Q: What does rVV10 give for ordered Al₀.₂₅Ga₀.₇₅SF [P3m1]?
A: The lattice constant a is 7.359 Å, the lattice constant c is 5.004 Å, the density is 3.116 g/cm³ and the mean distance to the nearest neighbour is 1.946 Å.

Task: estimate the r²SCAN+rVV10 result for AuBr₄Tl [C2/m].
Answer: lattice constant a 7.725 Å, lattice constant b 12.86 Å, lattice constant c 4.158 Å, density 6.158 g/cm³, mean distance to the nearest neighbour 2.606 Å and β of the conventional cell 109.7 °

Q: What does GGA-PBEsol give for Cl₂Cs₂F₄Ti [C2/m] (+1.6% (001) biaxial strain)?
A: The lattice constant a is 11.43 Å, the lattice constant b is 6.962 Å, the lattice constant c is 7.099 Å, the density is 3.165 g/cm³, the mean distance to the nearest neighbour is 2.250 Å and the shortest distance from F to its first shell of neighbours is 1.855 Å.

Q: What does r²SCAN+D3(BJ) give for tungstenite (S₂W) [P6₃/mmc] (+1% axial strain in the [11̄00] direction)?
A: The lattice constant a is 3.191 Å, the lattice constant c is 12.38 Å, the density is 7.591 g/cm³, the mean distance to the nearest neighbour is 2.405 Å, the shortest distance from S to its first shell of neighbours is 2.405 Å and the longest distance from S to its first shell of neighbours is 2.414 Å.
Experiment gives unstrained S2W (hexagonal, P63/mmc) a = 3.155, c = 12.35 Å. Experiment gives unstrained S2W (tungstenite, hexagonal, P63/mmc) a density of 7.5 g/cm³ (283 K).

Task: estimate the r²SCAN result for AgCs₃Te [P6₃/m] (-0.5% axial strain in the [0001] direction).
Answer: lattice constant a 10.06 Å, lattice constant c 5.590 Å, density 4.295 g/cm³, mean distance to the nearest neighbour 3.443 Å, shortest distance from Cs to its first shell of neighbours 3.506 Å and longest distance from Cs to its first shell of neighbours 3.938 Å